Ni2PTe2 (P6_3/mmc), Pt at the Ni position, substituted fraction x = 1/12 by r²SCAN+rVV10 => electronic DOS in a window of about ±0.4 eV centered on the Fermi energy 0.516 states/eV per atom
Ni6Cu5Al (Immm) by PBEsol => V/N 10.9 Å³/atom
CrMnFeGa (F-43m), Cu substituting for Mn, 1 in 8 by PBEsol => energy of substitution 0.61 eV
Pd4Cu5 (I4/mmm) by vdW-DF2 => electronic DOS in a window of about ±0.2 eV centered on the Fermi energy 0.468 states/eV per atom